Compound	Space group	Theory	Elastic stiffness c13 [GPa]	Elastic stiffness c33 [GPa]	Elastic stiffness c44 [GPa]	Voigt-Reuss-Hill Poisson ratio ν_VRH	Polycrystalline longitudinal elastic wave velocity v_l [km/s]	Shear sound speed (polycrystalline) [km/s]
rhombohedral Sr2PCl	R-3m	PBEsol	20.52	45.14	20.25	0.244	4.225	2.459